DFT results

Hg2PF (R3m) | r²SCAN+rVV10 | near-Fermi-level density of states (DOS, window half-width ≈ 0.2 eV) 0.201 states/eV per atom
Co3Pd (Imm2), spins ferromagnetic | PBE | net magnetic moment μ 1.37 μB/atom
CoFe intermetallic (Cmmm), +4.5% [100] uniaxial strain, lateral dimensions fixed | PBEsol | near-Fermi-level density of states (DOS, window half-width ≈ 0.2 eV) 0.902 states/eV per atom | Fermi-surface average of v_F 3.612 10⁵ m/s | near-E_F spin polarization -63.96 % | largest on-site spin moment 2.625 Bohr magnetons | uniaxial stress (+ tensile, − compressive) 11.21 GPa; vs expt.: unstrained CoFe (ordered CsCl type, Pm-3m): ordered moment = 3.05 μB (for Fe, approximate)
SrSnO3 (strontium tin oxide) (Imma) | PET-OMat-S (machine-learned potential) (remark: without LO-TO splitting) | highest optical phonon frequency at Γ 697 cm⁻¹
Y3Ga2Al3N8 (P3m1) | PBE | volume 13.7 Å3/atom
TaWMo2N2 (tantalum tungsten molybdenum nitride) (P21/m), ε_[100] = -1.5%, uniaxial | PBEsol (remark: doubtful) | strain energy 3.362 meV per atom
HfSnS4 (hafnium tin sulfide), nanosheet | rSCAN | valence band maximum below the vacuum level 7.01 eV
Nb3WO8 (niobium tungsten oxide) (Cmmm) | r2SCAN | unit-cell edge length a 6.989 Å | lattice parameter b 7.026 Å | lattice constant c 5.692 Å | volumetric mass density 7.017 g/cm^3 | average distance from each atom to its closest neighbor 1.994 Å | minimum first-shell distance around O 1.924 Å
HfTi4Se10 (hafnium titanium selenide) (P-3m1), (0001) plane strained biaxially by +1.2% | PBE+D3(BJ) | volume 21.6 Å3/atom
InBN2 (R3m) | PET-OMAD-S (machine-learned potential) | lowest zone-center optical phonon frequency (negative if imaginary) 190.5 cm⁻¹
Mo6PtAl (Pm-3), +1% uniaxial strain along [001] | SevenNet-0 (machine-learned potential) | volume 15.7 Å3/atom
Cs2LiInCl6 (cesium lithium indium chloride) (P4/mmm), +1.6% (001) biaxial strain, out-of-plane dimension fixed | PBEsol | m_h* (harmonic average over directions) 1.858 mₑ | strain energy 2.185 meV per atom | average in-plane normal stress (+ tensile, − compressive) 1.024 GPa
Ni6TaGeSi (P-6) | PW91 | near-Fermi-level density of states (DOS, window half-width ≈ 0.2 eV) 0.471 states/eV per atom
Hf3CN2 (P6322), (0001) plane strained biaxially by +1.6% | PET-MAD-S 1.6 (machine-learned potential) | volume 12.2 Å3/atom
cubic YSn3 | CHGNet 0.3.0 (machine-learned potential) (remark: without LO-TO splitting) | highest optical phonon frequency at Γ 59 cm⁻¹
CrCoF2Cl2 (Cmmm) | LDA | net magnetic moment μ 0.15 μB/atom
Ir2Ni2SiGe3 (Pm), at p = 16 GPa | PBEsol (remark: doubtful: the k-mesh, or the interpolation on it, may be too coarse) | near-Fermi-level density of states (DOS, window half-width ≈ 0.2 eV) 0.347 states/eV per atom
Al2NP (P3m1) | PBEsol | E_form -0.71 eV atom⁻¹
CoCrSi2 (cobalt chromium silicide) (P21), sheared by +2.25% between the [001] and [010] axes | PBE | average distance from each atom to its closest neighbor 2.306 Å | minimum first-shell distance around Co 2.261 Å | longest center-to-vertex distance in the Co coordination polyhedron 2.898 Å
IrCo2Ni (P4/mmm), at 16 GPa | r2SCAN (remark: doubtful) | lowest zone-center optical phonon frequency (negative if imaginary) 131.1 cm⁻¹
MnCo2Pd intermetallic (P4mm), ε_[110] = +2%, uniaxial | PBE | volume 13.0 Å3/atom
ScInGa2O6 (scandium indium gallium oxide) (R3), sheared by +4.5% between the [1-100] and [11-20] axes | PBE (remark: doubtful) | m_h* (harmonic average over directions) 1.723 mₑ
PbBi2SnO6 (lead bismuth tin oxide) (R32) | PBE | calculated VBM–CBM gap 0.82 eV
TiIrBr6 (titanium iridium bromide) (C2) | HSE06 | net magnetic moment μ 0.12 μB/atom